First-principles data

Sr₃Si₂Sb₄ in C2/c / PBEsol+D3 (remark: doubtful: it includes the strain energy of another functional's geometry) / energy of formation: -0.68 eV per atom